DFT results

| crystal | symmetry | theory | surface energy per unit area [J/m²] |
|---|---|---|---|
| (021)-oriented orthorhombic LaPd₃Pt₂ surface | Cmmm | LDA | 1.89 |